Computed values

At the rVV10 level, the (100) surface of In2S2Se (C2) (14.8 Å film) (remark: doubtful: it includes the strain energy of another functional's geometry) shows an E_surf of 0.48 J/m^2.
At the PET-MAD-S 1.6 (machine-learned potential) level, ordered TlAlPSb₀.₇₅As₀.₂₅ (P3m1, no. 156) shows a formation energy from the elements of -0.09 eV per atom.